Computed values

According to harmonic transition-state theory on optB88-vdW//rev-vdW-DF2, CH2CHC(C)O(ads) → CHCHC(C)O(ads) + H(ads) on the Mo(321) surface (remark: the same calculation in rev-vdW-DF2 missed its lab check on barriers) has a lg(k_fwd/s⁻¹) at 200 °C of 9.4, a lg(k_fwd/s⁻¹) at 300 °C of 10.0, a lg(k_fwd/s⁻¹) at 400 °C of 10.4 and a log10 of the reverse rate constant in s⁻¹ at 300 °C, per site at unit coverages of 4.5.
According to harmonic transition-state theory on rev-vdW-DF2, Ru(CH2CHCHCH2)(ads) → Ru(CH2CHCHCH)(ads) + H(ads) on Ru(0001) at an O precoverage of 11.8 nm⁻² (slab area 1.02 × 10⁻¹⁴ cm² per cell) (remark: this method missed its lab check on clean surfaces' barriers; the barrier may be too high, as the path starts above the reactants' lowest state) has a lg(k_fwd/s⁻¹) at 200 °C of 0.4, a lg(k_fwd/s⁻¹) at 300 °C of 2.5, a lg(k_fwd/s⁻¹) at 400 °C of 4.1 and a log10 of the reverse rate constant in s⁻¹ at 300 °C, per site at unit coverages of 8.8.